formula	space group	theory	density of states within about 0.2 eV of the Fermi level [states/eV per atom]	spin polarisation near the Fermi level [%]	largest spin moment on one atom [μB]
Co7Ge	Fm-3m, cubic	r²SCAN	0.681	-48.74	1.871